Formula; System; Theory; Remark; Log10 of the rate of crossing the barrier in s⁻¹ (from the gas at 1 Torr, per free site, 25 °C); Log10 of the rate of crossing the barrier in s⁻¹ (from the gas at 1 Torr, per free site, 250 °C); Log10 of the rate of crossing the barrier in s⁻¹ (from the gas at 1 Torr, per free site, 600 °C); Log10 of the rate constant of crossing the barrier in s⁻¹ (from the adsorbed state, 25 °C); Log10 of the rate constant of crossing the barrier in s⁻¹ (from the adsorbed state, 250 °C); Log10 of the rate constant of crossing the barrier in s⁻¹ (from the adsorbed state, 600 °C)
hydrogen-passivated Si(100)-2×1 surface with one hydrogen atom on each dimer atom; "etch step (*Si)2(*SiH)SiF + HF(g) → (*Si)(*SiH)SiF2 + *SiH (HF breaking the Si-Si back bond; biaxially strained by +2%), 1.23 nm² cell"; transition-state theory on rev-vdW-DF2//r2SCAN+rVV10; r2SCAN+rVV10 missed its lab check on barriers; -14.6; -7.1; -2.9; -10.8; -1.0; 4.2